Simulation summary

The reaction Ti* + ZrCl4(g) → [1 Zr in Ti's place]* + TiCl4(g) at a top Ti atom (originally bonded to 5 O) on bare anatase TiO₂ (101) slab (1.55 nm² supercell) was studied in r2SCAN+rVV10 (remark: not checked against measurements), where its reaction energy of the conversion equals 0.19 eV.